Calculated properties

PET-OMat-S (machine-learned potential) predicts that In2AlAs2Sb (Cm) has a lowest ω_opt(Γ) (< 0 if imaginary) of 47.41 cm^-1, a lattice thermal conductivity (κ_xx + κ_yy + κ_zz)/3 at 300 K of 10.58 W/(m·K) and a direction-averaged lattice contribution to the thermal conductivity at 300 K with every element isotopically pure of 10.62 W/(m·K).
HSE predicts that Zr2CaTeO8 (Cmmm) (+3% isotropic strain within the (001) plane) has a lowest ω_opt(Γ) (< 0 if imaginary) of 95.67 cm^-1.
HSEsol gives PdSrF6 (Fm-3m) (+3% isotropic strain within the (001) plane) a lowest ω_opt(Γ) (< 0 if imaginary) of 34.19 cm^-1.
SevenNet-0 (machine-learned potential) predicts that Zr4RuCu (P4/mmm) has a lowest ω_opt(Γ) (< 0 if imaginary) of 33.49 cm^-1.